| Formula | Space group | Case | Theory | Remark | Result | observed |
|---|---|---|---|---|---|---|
| Ag1 Ir1 Ru2 | C2/m, no. 12 | - | PBEsol | - | electronic DOS in a window of about ±0.2 eV centered on the Fermi energy 1.329 states/eV per atom; Fermi velocity averaged over the Fermi surface 3.002 10⁵ m/s; Drude plasma energy ħω_p averaged over directions 5.471 eV; directionally averaged resistivity–mean free path product 6.417 10⁻¹⁶ Ω m² | - |
| Al2 Ga3 In1 N6 | Cm, no. 8 | +1% biaxial strain in the (001) plane | HSE06@PBE | - | calculated band gap Eg 2.8 eV | - |
| alpha-quartz GeO₂ | P3₂21, no. 154 | - | PBE0 | - | calculated Eg (direct) 6.153 eV | band gap 6.6 eV (hexagonal, quartz type) |
| Al2 Lu1 O6 Y1 | Imm2, no. 44 | - | PBEsol | - | isotropic aggregate VS 3.857 km/s; Debye temperature from elastic constants 594.1 K | - |
| Cu1 S3 Sc2 Se1 | P6̄m2, no. 187 | +1.5% uniaxial strain along [11-20], other dimensions held | LDA | - | total magnetic moment per atom 0.0 μ_B/atom | - |
| Ge1 I1 P1 Yb1 | R3m, no. 160 | - | rev-vdW-DF2 | - | atomic volume 27 Å^3/atom | - |
| Mg1 O4 Sn1 Zn1 | Imma, no. 74 | at 3 GPa | HSE06@PBE | - | calculated band gap Eg 3.4 eV | - |
| Al1 Bi2 O6 Ru1 | Fm3̄m, no. 225 | - | PBEsol | doubtful | highest spin moment of any atom 0.410 μB | - |
| ordered HgSe₀.₂₅Te₀.₇₅ | I4̄2m, no. 121 | - | PBE+D3 | doubtful: it includes the strain energy of another functional's geometry | enthalpy of formation -0.1 eV/atom | - |
| NbSi2C2Sn | P3m1 | - | PET-OMAD-S (machine-learned potential) | without LO-TO splitting | ω_max(Γ) 875 1/cm | - |
| Hf1 O6 Si2 | C222, no. 21 | at 12 GPa | HSE06 | - | calculated Eg (direct) 5.966 eV | - |
| I3 Tl1 | I4/mmm, no. 139 | - | r2SCAN+D4 | - | calculated band gap Eg 0.0 eV | - |